Computed values

Task: estimate the rev-vdW-DF2 result for SiMe3Cl adsorbed on TiN(111), with a full layer of NH in the places of the next N (coverage 1.08 per nm², intact) (remark: not checked against measurements; an idealized termination).
Answer: adsorption energy E$_{ads}$ (negative = exothermic) -0.42 eV